Calculated properties

At the r²SCAN level, Ni2AuSi4 in R-3m shows a mean imaginary dielectric constant ε₂ due to interband transitions at wavelengths of 800 to 2500 nm of 14.
According to r²SCAN, Ni2PdS4 in Fd-3m has a mean imaginary dielectric constant ε₂ due to interband transitions at wavelengths of 800 to 2500 nm of 35.
According to r²SCAN, TiRh2Zn in P4/mmm has a mean imaginary dielectric constant ε₂ due to interband transitions at wavelengths of 800 to 2500 nm of 32.
According to r²SCAN, TbIr2B2 in Fddd has a mean imaginary dielectric constant ε₂ due to interband transitions at wavelengths of 800 to 2500 nm of 18.
According to r²SCAN, Nb2V3B6 in Cmmm has a mean imaginary dielectric constant ε₂ due to interband transitions at wavelengths of 800 to 2500 nm of 37.
According to r²SCAN, Ba2Pt2Sn in C2/c has a mean imaginary dielectric constant ε₂ due to interband transitions at wavelengths of 800 to 2500 nm of 25.
According to r²SCAN, Hf2Rh5Al in Pbam has a mean imaginary dielectric constant ε₂ due to interband transitions at wavelengths of 800 to 2500 nm of 31.
At the r²SCAN level, Ag6GaAl in P4/mmm shows a mean imaginary dielectric constant ε₂ due to interband transitions at wavelengths of 800 to 2500 nm of 23.